Computed values

Formula; System; Method; Remark; Areal density of Ga(film)–N(electrode) contacts [per nm²]; Length of the shortest contact between gallium in the film and nitrogen in the electrode [Å]; Average Ga(film)–N(electrode) bond length [Å]; Areal density of Sc(film)–N(electrode) contacts [per nm²]; Length of the shortest contact between scandium in the film and nitrogen in the electrode [Å]; Average Sc(film)–N(electrode) bond length [Å]
a shorted capacitor of wurtzite Ga0.67Sc0.33N (0001) between N-ended VN(111) electrodes; 8 cation planes thick, ordered alloy with zigzag chains of the rarer cation, rock-salt VN strained to fit the film, abrupt single-domain model, at the interface that the polarization points toward; r²SCAN+rVV10; "not checked against measurements; an electrode reconstructed"; 3.5; 1.99; 1.99; 10.6; 2.33; 2.34